formula, case, theory, remark, minimum bond distance r_min(Mg–O) [Å], maximum Mg–O bond length [Å], surface–adsorbate Mg–F bond length [Å]
bare MgO(100), "surface Mg atom (bonded to 5 O, and to F of the adsorbate; level with the adsorbate-free surface's top heavy atom) beside intact adsorbed hexafluoroacetylacetone (enol), coverage 0.71 per nm²", r²SCAN+rVV10, "at best metastable, as a reacted form is lower; a bond of the surface opens", 2.01, 2.28, 2.26